Simulation summary

When TlF (space group P4/nmm, no. 129) is calculated with r2SCAN+rVV10, the ρ is 9.12 g/cc, the signed distance to the hull of all other phases (positive above) is -237 meV/atom and the cohesive energy Ec is 3.51 eV/atom. Experimentally, TlF (Pbcm) has a cohesive energy of 582 kJ/mol (heats of formation). Experimentally, TlF (orthorhombic, Pbcm) has a density of 8.36 g/cm³.

When Ru3Mn2Bi2O13 (space group Cm, no. 8) is calculated with r2SCAN meta-GGA, the heat of formation is -1.35 eV/atom.